First-principles data

Calculations on Cs2PdSe2 in Immm, No. 71 with LAK yield a hole mass (harmonic mean over directions) of 1.264 m_e.
Calculations on C5H4O3 in P2_1/c, No. 14 (at 2 GPa) with rVV10 (remark: doubtful) yield a hole mass (harmonic mean over directions) of 6.938 m_e.
Calculations on C8H10P2 in P2_1/c, No. 14 (at 1 GPa) with HSE06+D3(BJ) (remark: doubtful) yield a hole mass (harmonic mean over directions) of 2.768 m_e.
With GGA-PBEsol, we obtain for CsAgAu2Se2 in C2/m (+1.6% biaxial strain in the (001) plane) a hole mass (harmonic mean over directions) of 0.422 m_e, an energy relative to the unstrained cell of 0.917 meV/atom and a mean in-plane stress, positive in tension of 0.283 GPa.
With SCAN, we obtain for ordered Ba0.5Ca0.5ZrO3 in Amm2, No. 38 (remark: doubtful) a hole mass (harmonic mean over directions) of 1.785 m_e.
Calculations on MgZn5S4Se2 in P3m1 with r2SCAN+D4 yield a hole mass (harmonic mean over directions) of 0.462 m_e.
With GGA-PBEsol, we obtain for GeO2 in P6_3/mmc, No. 194 (remark: doubtful) a hole mass (harmonic mean over directions) of 2.038 m_e.
With PBEsol+D3(BJ), we obtain for Pb2Cd4Se3Te3 in Cm a hole mass (harmonic mean over directions) of 0.705 m_e.
With r²SCAN, we obtain for GeSb4STe6 in P-3m1, No. 164 (remark: doubtful: the gap is so narrow that the bands may be inverted) a hole mass (harmonic mean over directions) of 0.091 m_e.
Calculations on ordered Si0.5Ge0.3Sn0.2 in Cm, No. 8 with mBJ yield a hole mass (harmonic mean over directions) of 0.189 m_e.
Calculations on Sc3InGa2Al4Sb10 in C2 with GGA-PBEsol yield a hole mass (harmonic mean over directions) of 0.497 m_e.
Calculations on CaInGaTe4 in I-4 with r²SCAN yield a hole mass (harmonic mean over directions) of 0.489 m_e.
Calculations on C4H10Se in P1, No. 1 (in the C4H10S lattice) with LDA yield a hole mass (harmonic mean over directions) of 2.880 m_e.
Calculations on AgTaO3 in Pm-3m, No. 221 (in the KTaO3 lattice) with LDA yield a hole mass (harmonic mean over directions) of 1.603 m_e, a shear modulus (Hill average) of 91.24 GPa, a Young's modulus (Hill average) of 239.8 GPa, an elastic constant C11 of 442.1 GPa and an elastic constant C12 of 101.1 GPa.
With MVS, we obtain for Na2BaSiSe4 in I-42m, No. 121 a hole mass (harmonic mean over directions) of 1.093 m_e.
Calculations on LaAsO3 in R3m with r2SCAN+D3(BJ) (remark: doubtful: it relaxed to a cell whose proportions differ from the given one's by over 8%) yield a hole mass (harmonic mean over directions) of 3.924 m_e.